Calculated properties

compound; system; theory; remark; final-state energy on the reaction path, measured from the unreacted neutral dangling bond and isolated H2S [eV]
SiO2 on biaxially strained Si0.75Ge0.25(110) (in-plane lattice constant of Si); Si dangling bond (backed by three Si, a centre of the Pb family) near the interface, 0.9 Å into the Si0.75Ge0.25 from interface 1, total charge 0, reaction: Si• + H2S → Si-SH + H; r2SCAN; "one path at one site in one model; the bonds that change differ from those named; the released atom ends up bonded, not free; the products have a lower arrangement; not checked against measurements"; 0.41